Simulation summary

* AlB2-type TiB$_2$ (space group P6/mmm, No. 191): BLYP density of states within about 0.4 eV of the Fermi level 0.144 states/eV per atom
* Nb$_2$TiSb (space group P4$_2$/mmc, No. 131), point defect Sn$_\text{Sb}$, 1/8 substitution: MACE-MPA-0 (machine-learned potential) substitution energy 0.4 eV
* Al$_2$Sc$_3$YN$_6$ (space group Cm, No. 8): HSE06 hybrid DFT density 4.603 g/cm³, mean distance to the nearest neighbour 2.154 Å, lattice constant a 16.21 Å, lattice constant b 3.125 Å, lattice constant c 5.442 Å, β of the conventional cell 108.8 °
* InCu$_4$Sr$_2$Ge$_3$ (space group P$\bar{4}$m2, No. 115), point defect V$_\text{Ge}$ (q = 0) (4-fold site), 30-atom host supercell: DFT (PBEsol) density of states within about 0.4 eV of the Fermi level 0.464 states/eV per atom